## SrNbSb2 in No. 166
r²SCAN results
density of states within about 0.2 eV of the Fermi level: 0.671 states/eV per atom
mean Fermi velocity: 3.162 10⁵ m/s

## InAsF6 in No. 148
mBEEF results
energy of formation: -2.3 eV/atom

## Sr2VS4 in No. 139
MGGAC results
density of states within about 0.2 eV of the Fermi level: 0.329 states/eV per atom
spin polarisation near the Fermi level: 90.07 %
largest spin moment on one atom: 1.179 μB

## Ru4NiGe5 in C2/m
HSE06 results
energy of formation: -0.3 eV/atom

## In2GaAlN4 in No. 38, +1% uniaxial strain along [100], other dimensions held
HSE06 results
mean distance to the nearest neighbour: 1.989 Å
shortest distance from Ga to its first shell of neighbours: 1.971 Å
longest distance from Ga to its first shell of neighbours: 1.980 Å

## In6Te2S in C2/m
PBEsol results
energy of formation: -0.2 eV/atom

## Nb2V2Si3 in No. 12
r²SCAN results
density of states within about 0.2 eV of the Fermi level: 0.611 states/eV per atom

## GeSi2 in Cmcm
r²SCAN results
density of states within about 0.2 eV of the Fermi level: 0.400 states/eV per atom

## Ti4N3 in No. 139
PBEsol results
energy of formation: -1.8 eV/atom

## IrCoNi2Al4 in No. 107
PBEsol results
remark: without LO-TO splitting
top optical phonon: 379 cm-1

## CuCd2InS4 in No. 8
MACE-MPA-0 (machine-learned potential) results
bulk modulus: 52 GPa

## Hg4ZnS4Se in R3m, on the lattice of Cd4ZnS4Se
r²SCAN results
remark: doubtful: the gap is so narrow that the bands may be crossed or inverted
calculated band gap: 0.1 eV

## WMoNi2 in P4/mmm
MS2 results
volume: 13 Å³/atom

## CoPdB2 in No. 26
AM05 results
density of states within about 0.2 eV of the Fermi level: 0.568 states/eV per atom

## BaScAuSe3 in No. 11
PBEsol results
energy of formation: -1.4 eV/atom

## Ga2SeS in No. 160, -1% biaxial strain in the (0001) plane
rev-vdW-DF2 results
calculated smallest direct gap: 1.254 eV